DFT results

Calculations on Sb₂₄Te₄₆Se₃₀ glass with r2SCAN+rVV10 yield a per-atom formation energy of -0.023 eV atom⁻¹.